Calculated properties

r²SCAN gives Ti2CN (space group I41/amd, no. 141) an E_f of -1.51 eV/atom.
DD-r2SCANH with spin-orbit coupling predicts that AuLaO2 (space group R-3m, no. 166) has a calculated band gap E_g of 4.09 eV.
r²SCAN predicts that Be4Cu (space group I4/m, no. 87) has a r2SCAN electron-phonon resistivity at room temperature in the lowest-resistivity direction of 6.88 μΩ-cm, a resistivity anisotropy ρ_max/ρ_min (r2SCAN) of 1.12, a phonon-limited resistivity at 77 K from the Ziman formula (r2SCAN) of 0.51 μΩ-cm, a phonon-limited temperature coefficient of resistivity α (r2SCAN, 300 K) of 0.479 % per K, a r2SCAN Drude scattering time τ at room temperature of 11.9 fs and a ħω_p (r²SCAN) of 7.45 eV.
r2SCANh, of the electrons alone, at long wavelengths gives Nb2SrO4 (space group Pbcm, no. 57) a linear birefringence of 1.089 and an optical index n of 2.767.
r²SCAN predicts that Cr2GdSbO6 (space group Pc, no. 7) has a G-modulus of 90 GPa and a Young's modulus of 231 GPa.
r²SCAN predicts that the (31-2) surface of Sn4SbPTe4 (space group C2/m) has a surface energy of 0.18 J m⁻².
r²SCAN predicts that Be4ZnTe5 (space group I-4m2, no. 119) (temperature: 300) has a phonon thermal conductivity along the c axis at room temperature from r2SCAN Boltzmann transport calculations of 14.18 W/m-K.
HSE predicts that GaDy3O6 (space group Cmc21, no. 36) (remark: 4f levels left out) has a calculated smallest direct band-gap energy E_g,dir of 5.47 eV.
Meep, on r2SCAN with the gap of HSE06 gives B3 BeTe a flat-lens zone efficiency at λ = 532 nm of 73 %.
HSE predicts that NaLiCa4Sb2O2 (space group I4/mmm) (carriers: both) has a HSE06 minimum same-k energy spacing from the lowest conduction band to the next near the conduction band minimum (up to 5 eV) of 1.29 eV, a HSE06 hole effective mass along the lightest direction of 0.08 m_0, a HSE06 hole effective mass along the heaviest direction of 0.57 m_0, an assured HSE06 hole DOS effective mass of 0.28 m_0, a hole Fermi surface complexity factor (HSE06) of 1.7 and an assured valence-band Fermi surface complexity factor N_v*K* from HSE06 of 1.7.
an optimally tuned hybrid (PBE-based, with a spin-orbit correction) gives TiAu2Cu2S4 (space group P42/mcm, no. 132) an offset of the lowest direct gap above the band gap, calculated with the optimally tuned hybrid of 0.15 eV.
r²SCAN predicts that BeAg2GeS4 (space group I-4, no. 82) has a conduction-band density of states effective mass of 0.25 m_0, a hole density-of-states effective mass of 3.49 m_0, a minimum energy separation to the next conduction band for states near the CBM of 0.92 eV, an electron effective mass in the lightest direction of 0.26 m_0, a heaviest principal electron mass of 0.26 m_0 and a splitting between the spin-up and spin-down conduction band minima of 0.00 eV.